Compound & Symmetry & System & Functional & Remark & Result & expt. \\
\hline
Al$_{2}$BaSi$_{2}$ & I4/mmm, No. 139 & (101)-oriented surface, 12.0 Å thick & PBEsol & - & electronic DOS in a window of about ±0.2 eV centered on the Fermi energy 0.371 states/eV per atom & - \\
Mo$_{3}$NbTi$_{2}$ & C2, No. 5 & molybdenum-site chromium (next to 6 Mo, 4 Nb and 4 Ti), sublattice concentration 1/12 & r²SCAN & - & electronic DOS in a window of about ±0.4 eV centered on the Fermi energy 0.902 states/eV per atom & - \\
SnIn$_{2}$Zr$_{5}$ & I4/mcm, No. 140 & - & r²SCAN & - & cell length a 7.590 Å; lattice parameter c 12.68 Å & - \\
AsSeCl & - & neutral antisite arsenic on the selenium sublattice in a sheet, 36-atom simulation cell & HSE06 & - & calculated maximum bandgap in the neighbourhood of the Fermi energy 1.661 eV; calculated electronic gap between occupied and empty levels 0.000 eV & - \\
Ir2Ni & - & (001) film, about 12 Å thick ({110} on the underlying cubic axes), with Cu for the outermost Ir & LDA & - & electronic DOS in a window of about ±0.2 eV centered on the Fermi energy 1.246 states/eV per atom & - \\
Al$_{4}$CuNi$_{2}$Co & P4mm, No. 99 & - & LDA & - & electronic DOS in a window of about ±0.4 eV centered on the Fermi energy 0.393 states/eV per atom; spin polarisation of the electronic states near the Fermi level 1.99 %; maximum spin magnetic moment on a single atom 0.346 μ_B & - \\
Zr4N3 & I4/mmm & (100) surface, 9.1 Å film & HSEsol & - & electronic DOS in a window of about ±0.2 eV centered on the Fermi energy 0.463 states/eV per atom & - \\
AuAg$_{3}$Pd$_{2}$Cr$_{2}$ & Fmmm, No. 69 & - & SevenNet-l3i5 (machine-learned potential) & doubtful: it relaxed to a cell whose proportions differ from the given one's by over 8% & G$_{H}$ 37.56 GPa; VRH Young's modulus 101.5 GPa; maximum phonon frequency at Γ (simulation cell) 189.8 cm⁻¹; mixing energy relative to CrPdAu$_{2}$ and CrPdAg$_{2}$ in the P4/mmm structure -10.48 meV/atom; isotropic Poisson ratio (VRH) 0.351; aggregate compressional wave velocity V$_{P}$ 3.986 km s⁻¹ & - \\
WTaGeSi$_{3}$ & P4mm, No. 99 & neutral antisite tungsten on the tantalum sublattice, 24-atom simulation cell & LAK & - & electronic DOS in a window of about ±0.4 eV centered on the Fermi energy 0.213 states/eV per atom & - \\
Ti$_{2}$Hf$_{2}$N & Cmmm, No. 65 & - & r²SCAN & - & D$_{calc}$ 9.356 g cm⁻³; average distance from each atom to its closest neighbor 2.143 Å; cell length a 6.988 Å; unit-cell edge length b 7.449 Å; lattice parameter c 3.183 Å; mean shortest distance from Ti to any other atom 2.085 Å & - \\
Mg2Au & Pnma & neutral Mg interstitial, 24-atom cell & v2-sregTM & - & electronic DOS in a window of about ±0.4 eV centered on the Fermi energy 0.308 states/eV per atom & - \\
PtS$_{2}$Cl$_{2}$ & C2/m, No. 12 & free-standing 2D crystal, thickness of 4 layers & TASK & - & VBM depth below vacuum 7.1 eV & - \\
AuIr$_{3}$Ca$_{2}$Ge$_{4}$ & P$\bar{4}$m2, No. 115 & neutral antisite gold on the germanium sublattice (site 2 of 3), 30-atom supercell, referenced to the pure elements & r²SCAN & - & defect formation energy 1.4 eV & - \\
CdAg$_{2}$SiS$_{2}$Se$_{2}$ & Fmm2, No. 42 & - & PBEsol & - & S-wave velocity of the polycrystalline material 1.800 km s⁻¹; θ$_{D}$^el 212.1 K & - \\
antiperovskite PtCr$_{3}$N & - & - & r²SCAN & not the ground state; doubtful & electronic DOS in a window of about ±0.4 eV centered on the Fermi energy 1.220 states/eV per atom & - \\
InGaSb2 & I-42d & (110) surface, 11.2 Å film & WC & - & calculated minimum vertical band gap 0.559 eV & bulk Ga0.5In0.5Sb (alloy, F-43m): band gap 0.34 eV \\